* hexagonal La2O3, nitrogen-for-oxygen substitution neighboring a silicon-for-lanthanum substitution, charge +2, at a 4-fold site of O, C1 symmetry, local vibrational mode: the 5th highest of 5, shared by the defect's N and Si: r²SCAN (remark: its lab check passed, but had no case like this) harmonic wavenumber 673 cm⁻¹, wavenumber ν̃ in the harmonic approximation (Si-30 replacing Si-28 on the defect's Si site) 670 cm⁻¹, harmonic wavenumber after ¹⁴N → ¹⁵N isotopic substitution at the defect N atom 661 cm⁻¹, harmonic LVM frequency with one ¹⁶O located 1.53 Å from the defect N replaced by ¹⁸O 662 cm⁻¹
* α-cristobalite SiO2(101) with 4.9 single silanols per nm², band of the Hf-N stretch of N bonded to two C and Hf (mixed with the skeletal bend at N bonded to two C and Hf; the lower in wavenumber of 2 such; one mode per cell) at the reacting site after the step Al-O-H* + Hf(NMe2)4 → Al-O-Hf(NMe2)3* + HNMe2 (earlier: AlMe3 monomer binds at O-H and loses Me as CH4, then H2O replaces the grafted group's Me with OH, releasing CH4 (twice)), 1.6 nm² cell: r2SCAN+rVV10 (remark: such values missed their lab check in r2SCAN+rVV10; the product may have lower forms) harmonic wavenumber 496 cm⁻¹, harmonic frequency of the deuterated isotopologue (D replacing H) 439 cm⁻¹
* cubic Sc2O3, magnesium-for-scandium substitution neighboring hydrogen at an interstitial site, charge 0, C1 symmetry, local vibrational mode: the highest of 3, mainly a stretch of O-H: PBEsol at r2SCAN's lattice (remark: rough, as the stretch pulls hard on its neighbours) harmonic wavenumber 2546 cm⁻¹
* zinc-blende GaAs in F-43m, B on Ga's site next to O on As's site, charge -1, Cs symmetry, local vibrational mode: the highest of 4, mainly a stretch of O-B: PBEsol at r2SCAN's lattice vibrational wavenumber in the harmonic approximation using a cell with 64 sites and a single k point 1258 cm⁻¹
* hydroxylated (-111) surface of monoclinic ZrO2 with 4.5 bridging OH groups per nm², band of the O-H stretch of hydrogen-bonded OH bonded to two Zr (one mode per cell) at the reacting site before the step O-H* + O-HfCl3* → (O)2HfCl2* + HCl (earlier: HfCl4 binds at O-H and loses Cl as HCl), simulation cell of 1.3 nm²: PBEsol (remark: such values missed their lab check in r2SCAN+rVV10) harmonic wavenumber 3439 cm⁻¹
* adsorbate-free Mo(110), band of the C-H stretch of CH3 bonded to C (the higher in wavenumber of 2 such; 2 modes per cell) at the reacting site after the step SiH3(NiPr2) → SiH3* + NiPr2*, simulation cell of 1.1 nm²: PBEsol (remark: such values missed their lab check in r2SCAN+rVV10; the product may have lower forms) intensity-weighted mean harmonic frequency 2988 cm⁻¹
* hydroxylated alpha-Al2O3 (0001) carrying 15.3 × 10¹⁴ bridging OH/cm², band of the bend of OH bonded to two Al (the 3rd highest in wavenumber of 3 such; 4 modes per cell) at the reacting site after the step O-H* + O-MoF5* → (O)2MoF4* + HF (earlier: MoF6 binds at O-H and loses F as HF), simulation cell of 1.4 nm²: rev-vdW-DF2 (remark: such values missed their lab check in r2SCAN+rVV10; the product may have lower forms) intensity-weighted mean harmonic frequency 808 cm⁻¹
* Se1 Zn1, nitrogen-for-selenium substitution neighboring a vacant selenium site, charge -1, Cs symmetry, local vibrational mode: the 2nd highest of 4: RPBE at r2SCAN's lattice (remark: the structure may be metastable in r2SCAN) vibrational wavenumber in the harmonic approximation using a cell with 64 sites and a single k point 524 cm⁻¹
* (0001) surface of β-Si3N4 bearing 6.0 NH2 and 6.0 NH per square nanometer, band of the bend of NH bonded to two Si (the higher in wavenumber of 2 such; 3 modes per cell) at the reacting site after the step N-H* + SiHCl3 → N-SiHCl2* + HCl, simulation cell of 1.5 nm²: PBEsol (remark: such values missed their lab check in r2SCAN+rVV10; the product may have lower forms) intensity-weighted mean harmonic frequency 1166 cm⁻¹
* HfO2(-111) (monoclinic, hydroxylated, terminal OH 2.3/nm², bridging OH 2.3/nm²), band of the umbrella of CH3 bonded to C (mixed with the bend of CH bonded to two C and Ru; C-C stretch of CH bonded to two C and Ru; one mode per cell) at the reacting site after the step O-H* + Ru(EtCp)(dmpd) → O-Ru(EtCp)* + Hdmpd (dmpd = 2,4-dimethylpentadienyl), simulation cell of 1.3 nm²: r2SCAN+rVV10 (remark: such values missed their lab check in r2SCAN+rVV10; the product may have lower forms) harmonic wavenumber 1386 cm⁻¹
* GaN(10-10) surface with each top-layer Ga capped by one NH2 and each top-layer N by one H, band of the scissor of NH2 bonded to Ga (2 modes per cell) at the reacting site before the step N-H* + SiMe3(NMe2) → N-SiMe3* + HNMe2, simulation cell of 1.0 nm²: PBEsol intensity-weighted mean harmonic frequency 1499 cm⁻¹
* diamond-cubic Ge in Fd-3m, Bi on Ge's site next to S on Ge's site, at the measured lattice, charge -1, Cs symmetry, local vibrational mode: the highest of 2, an asymmetric Ge-S-Ge stretch: r²SCAN harmonic wavenumber 374 cm⁻¹, vibrational wavenumber in the harmonic approximation using a cell with 64 sites and a single k point 381 cm⁻¹, harmonic wavenumber ω for the ³⁴S-labeled defect (³⁴S replacing its own ³²S) 365 cm⁻¹
* bare Ir(111), band of the symmetric Ir-Si stretch of SiH bonded to three Ir (one mode per cell) at the reacting site after the step SiH3* → SiH2* + H* (earlier: SiH4 dissociates at its bond to H), 1.0 nm² cell: rev-vdW-DF2 (remark: such values missed their lab check in r2SCAN+rVV10; one H had left the Si atom beforehand, which the equation doesn't show; the product may have lower forms) harmonic wavenumber 444 cm⁻¹
* 2H-WSe2 in P63/mmc, #194, niobium-for-tungsten substitution neighboring a phosphorus-for-selenium substitution, 2H polytype, at the measured lattice, charge 0, Cs symmetry, local vibrational mode: the highest of 3: r²SCAN harmonic wavenumber 379 cm⁻¹
* cubic Y2O3, nitrogen-for-oxygen substitution neighboring a nitrogen-for-oxygen substitution, charge +4, C1 symmetry, local vibrational mode: the only one, mainly a stretch of N-N: r²SCAN (remark: its lab check passed, but had no case like this) harmonic wavenumber 2163 cm⁻¹, ω_harm (¹⁴N → ¹⁵N at both defect N sites) 2090 cm⁻¹
* wurtzite ZnO in P63mc, Al on Zn's site next to Mg on Zn's site, charge +1, Cs symmetry, local vibrational mode: the highest of 9: r²SCAN (remark: its lab check passed, but had no case like this) harmonic wavenumber 699 cm⁻¹
* clean InAs(110), band of the Hf-Cl stretch of Cl bonded to Hf (the lower in wavenumber of 2 such; one mode per cell) at the reacting site after the step HfCl4 → HfCl3* + Cl*, simulation cell of 1.6 nm²: rev-vdW-DF2 (remark: the product may have lower forms) harmonic wavenumber 345 cm⁻¹
* bare Ru(0001), band of the wag of H bonded to B and Ru (the higher in wavenumber of 2 such; one mode per cell) at the reacting site after the step BH3 → BH2* + H*, 1.0 nm² cell: r2SCAN+rVV10 (remark: such values missed their lab check in r2SCAN+rVV10; the product may have lower forms) harmonic wavenumber 624 cm⁻¹, harmonic frequency of the deuterated isotopologue (D replacing H) 471 cm⁻¹
* adsorbate-free Rh(111), band of the antisymmetric Rh-O stretch of O bonded to C and three Rh (mixed with the skeletal bend at Rh bonded to O and 9 Rh; 2 modes per cell) at the reacting site before the step OMe* → O* + CH3* (earlier: OMe is adsorbed alone), simulation cell of 1.0 nm²: r2SCAN+rVV10 (remark: such values missed their lab check in r2SCAN+rVV10) intensity-weighted mean harmonic frequency 331 cm⁻¹, harmonic frequency of the deuterated isotopologue (D replacing H) 318 cm⁻¹
* Si(110) surface with all other sites capped by H, band of the Ge-Si stretch of SiH2 bonded to Cl and Ge (one mode per cell) at the reacting site before the step SiH2Cl* → SiH* + HCl(g) (at two bonded surface atoms (Ge-SiH2Cl and Ge-H)), simulation cell of 1.3 nm²: r2SCAN+rVV10 (remark: less sure, as it couples to atoms that were held) harmonic wavenumber 338 cm⁻¹, harmonic frequency of the deuterated isotopologue (D replacing H) 326 cm⁻¹
* Ga1 P1, oxygen-for-phosphorus substitution neighboring a silicon-for-gallium substitution, charge 0, Cs symmetry, local vibrational mode: the 6th highest of 6, in a phonon gap: r²SCAN (remark: its lab check passed, but had no case like this) harmonic wavenumber 267 cm⁻¹, harmonic wavenumber after ¹⁶O → ¹⁸O isotopic substitution of the defect's oxygen 267 cm⁻¹, wavenumber ν̃ in the harmonic approximation (Si-30 replacing Si-28 on the defect's Si site) 266 cm⁻¹
* wurtzite BeO in P63mc, #186, fluorine-for-oxygen substitution neighboring hydrogen at an interstitial site, charge -2, Cs symmetry, local vibrational mode: the 2nd highest of 3: PBEsol at r2SCAN's lattice vibrational wavenumber in the harmonic approximation using a cell with 104 sites and a single k point 1864 cm⁻¹
* c-BAs, silicon-for-arsenic substitution neighboring hydrogen at an interstitial site, charge 0, Cs symmetry, local vibrational mode: the 3rd highest of 9: HSE06 at r2SCAN's lattice vibrational wavenumber in the harmonic approximation using a cell with 64 sites and a single k point 800 cm⁻¹
* adsorbate-free Cu(111), band of the C-C stretch of CH bonded to two C and Cu (mixed with the C-C stretch of CH bonded to two C; the lower in wavenumber of 2 such; one mode per cell) at the reacting site after the step RuCp2 → Ru(C5H5)* + C5H5*, simulation cell of 0.9 nm²: rev-vdW-DF2 (remark: such values missed their lab check in r2SCAN+rVV10; the product may have lower forms) harmonic wavenumber 1071 cm⁻¹
* clean TiN(100), gain peak (mostly the antisymmetric C-H stretch of CH3 bonded to Si) in the infrared difference spectrum (after less before, reacting groups only, field normal to the surface, 20 cm-1 line width) of the step SiMe3Cl → SiMe3* + Cl*, simulation cell of 1.2 nm²: r2SCAN+rVV10 (remark: such values missed their lab check in r2SCAN+rVV10; the product may have lower forms) harmonic wavenumber 3072 cm⁻¹
* Al1 As1, hydrogen at an interstitial site neighboring hydrogen at an interstitial site, charge 0, nearly D2d symmetry, local vibrational mode: the 3rd highest of 3, mainly a rattling of the whole H2 molecule: RPBE at r2SCAN's lattice vibrational wavenumber in the harmonic approximation using a cell with 64 sites and a single k point 545 cm⁻¹